With r2SCAN+rVV10, we obtain for the (211) surface of GeSi7 (space group P-43m) an E_surf of 1.67 J/m2.